formula  symmetry  system  functional  remark  ΔE<sub>sub</sub> [eV]
Hf3ZrBi2As2  P3m1  Pb substituting for As (next to 6 Hf), 1 in 8  PET-OMAD-S (machine-learned potential)  -  2.52
Hf<sub>5</sub>N<sub>2</sub>  P-1  Ti<sub>Hf</sub> defect (site 3 of 3), 1 out of 20  MACE-MPA-0 (machine-learned potential)  -  0.12
Co<sub>2</sub>AgS<sub>4</sub>  I4<sub>1</sub>/amd  Se<sub>S</sub> defect, 1 out of 16  r2SCAN meta-GGA  -  0.28
Ba2Sr3Ga5Sn  P-6m2  Sb substituting for Sn, 1 in 4  HSE06 hybrid DFT  doubtful  -0.92
MgZn<sub>7</sub>Se<sub>2</sub>Te<sub>6</sub>  Cm  In<sub>Zn</sub> defect (site 6 of 7), 1 out of 14  PET-OMAD-S (machine-learned potential)  -  0.61
ZrMo2ReS8  Pmm2  Bi substituting for Mo (site 2 of 2), 1 in 4  HSE06+D3(BJ)  -  4.61
rutile germania  P4<sub>2</sub>/mnm  Ir<sub>Ge</sub> defect, 1 out of 8  HSE06 hybrid DFT  doubtful: it includes the strain energy of another functional's geometry  3.06
Sc<sub>3</sub>AgIn<sub>2</sub>  P-3m1  Zn<sub>Ag</sub> defect, 1 out of 6  DFT (PBEsol)  -  -0.06